Calculated properties

| compound | system | theory | remark | quadrupole coupling C_Q of ¹⁷O [MHz] |
|---|---|---|---|---|
| InGaZnO4 (amorphous, quench rate = 270 K/ps) | O atom (bonded to 2 In and 1 Ga; 1.85 Å from the defect) at an O vacancy holding two H (charge +2; as one H on metal and a hydroxyl; the missing O was bonded to 2 Ga and 1 Zn; nearest metals Ga at 1.8 Å, Zn at 1.9 Å, Ga at 2.4 Å, In at 2.8 Å and Zn at 3.6 Å) | LAK on r²SCAN geometries | such values missed their lab check; a learned potential made the glass; includes a lasting rearrangement of the glass; the sign means little, as η is near 1 | -2.28 |